{"formula": "Sr2Th2Cu4Si", "sg": "P-3m1", "xc": "DFT-r2SCAN", "density [g/cm³]": 6.43, "energy above competing phases [meV/atom]": 74, "cohesive energy [eV/atom]": 4.20, "states at Fermi level [per eV per atom]": 0.57}
{"formula": "BaInGe", "sg": "P3m1", "xc": "DFT-r2SCAN", "density [g/cm³]": 5.66, "energy above competing phases [meV/atom]": 31, "cohesive energy [eV/atom]": 3.38, "states at Fermi level [per eV per atom]": 0.41}
{"formula": "Ba(N3)Cl", "sg": "P21/m", "xc": "r²SCAN+rVV10", "density [g/cm³]": 3.76, "energy above competing phases [meV/atom]": 4, "cohesive energy [eV/atom]": 4.73}
{"formula": "beta-Al2TiO5", "xc": "DFT-r2SCAN", "density [g/cm³]": 3.72, "energy above competing phases [meV/atom]": 22, "cohesive energy [eV/atom]": 6.55, "measured": "density = 3.7 g/cm³"}
{"formula": "Pt3CdGa2", "sg": "P6/mmm", "xc": "DFT-r2SCAN", "density [g/cm³]": 12.77, "energy above competing phases [meV/atom]": 12, "cohesive energy [eV/atom]": 4.56, "states at Fermi level [per eV per atom]": 0.25}
{"formula": "filled skutterudite LaFe4Sb12", "xc": "DFT-r2SCAN", "density [g/cm³]": 7.84, "energy above competing phases [meV/atom]": 46, "cohesive energy [eV/atom]": 3.26, "states at Fermi level [per eV per atom]": 0.23}
{"formula": "Y2CdGe2", "sg": "P4/mbm", "xc": "DFT-r2SCAN", "density [g/cm³]": 6.47, "energy above competing phases [meV/atom]": -38, "cohesive energy [eV/atom]": 4.24, "states at Fermi level [per eV per atom]": 0.29}
{"formula": "HfBe2", "sg": "P6/mmm", "xc": "DFT-r2SCAN", "density [g/cm³]": 8.33, "energy above competing phases [meV/atom]": 3, "cohesive energy [eV/atom]": 4.85, "states at Fermi level [per eV per atom]": 0.49, "measured": "density = 8.322 g/cm³ (X-ray density)"}
{"formula": "Y2Mg3P4", "sg": "P63mc", "xc": "DFT-r2SCAN", "density [g/cm³]": 3.10, "energy above competing phases [meV/atom]": 46, "cohesive energy [eV/atom]": 4.23}
{"formula": "Cs2AgLuI6", "sg": "Fm-3m", "xc": "r²SCAN+rVV10", "density [g/cm³]": 5.20, "cohesive energy [eV/atom]": 3.20}
{"formula": "TiIrBe", "sg": "P-62m", "xc": "DFT-PBE", "density [g/cm³]": 10.91, "energy above competing phases [meV/atom]": -125, "cohesive energy [eV/atom]": 6.23, "states at Fermi level [per eV per atom]": 0.22}
{"formula": "CaBeAl2Si", "sg": "I4mm", "xc": "DFT-r2SCAN", "density [g/cm³]": 2.52, "energy above competing phases [meV/atom]": -1, "states at Fermi level [per eV per atom]": 0.22}